## CaGa₂SnO₆ (R-3)
DFT-r2SCAN results
mh (∥ ab): 2.9 m0
mh* along c: 22 m0

## EuHAt (P4/nmm)
r2SCAN+rVV10 results
mh (∥ ab): 22 m0

## CeMnAsO (P4/nmm)
DFT-r2SCAN results
mh (∥ ab): 6.7 m0

## InAs (P42/mnm)
r2SCAN+rVV10 results
mh (∥ ab): 0.51 m0
mh* along c: 0.88 m0
measured: InAs (F-43m): hole mass 0.4 m_e (averaged); InAs (zincblende, F-43m): hole mass 0.41 m_e (300 K)

## RbNaIn₂Br₈ (I-4m2)
r2SCAN+rVV10 results
mh (∥ ab): 9.0 m0
mh* along c: 2.7 m0

## K₃BiNi₂O₆ (C2/m)
r2SCAN+U results
hole mass mh at 8 degrees from [10−1]: 4.4 m0
hole eff. mass (b direction): 16 m0
hole effective mass along [101]: 27 m0

## C₁₀H₁₂N₆O₄S₂ (P-1)
r2SCAN+rVV10 results
hole effective mass along [1−10]: 25 m0

## CoAsO₂Cl (P2₁/m)
r2SCAN+U results
hole eff. mass (b direction): 1.5 m0
hole mass mh at 13 degrees from [101]: 1.8 m0
hole mass mh at 2 degrees from [10−1]: 3.7 m0

## C₁₄H₁₆Cl₂N₄O₄ (C2/c)
r2SCAN+rVV10 results
hole eff. mass (b direction): 12 m0
hole effective mass mh* at 8° from [100]: 16 m0

## Pa₂ICl₈ (C2/m)
r2SCAN+rVV10 results
hole band mass in a direction inclined at 4° to [001]: 9.7 m0
effective mass of holes at 4° to the bc-plane normal: 36 m0

## SrIn2UBr8 (P-1)
r2SCAN+U results
hole mass mh at 3 degrees from [1−11]: 2.7 m0
hole mass mh at 17 degrees from [11−1]: 4.3 m0
hole mass mh at 15 degrees from [1−1−1]: 10 m0

## TlPbMnBr₅ (C2/c)
r2SCAN+U+rVV10 results
hole band mass in a direction inclined at 5° to [001]: 1.3 m0
hole eff. mass (b direction): 6.2 m0
effective mass of holes at 5° to the bc-plane normal: 9.9 m0

## CsVCl₁₄ (C2)
r2SCAN+rVV10 results
hole mass mh at 22 degrees from [101]: 11 m0

## LaHo₃S₆ (P2₁/m)
DFT-r2SCAN results
hole mass mh at 4 degrees from [10−1]: 0.33 m0
hole eff. mass (b direction): 1.2 m0
hole mass mh at 5 degrees from [101]: 1.7 m0

## BaPdIrO₆ (P312)
DFT-r2SCAN results
mh (∥ ab): 3.5 m0

## Cs2AcPu2O7 (P1)
DFT-r2SCAN results
hole mass along the a-axis: 5.5 m0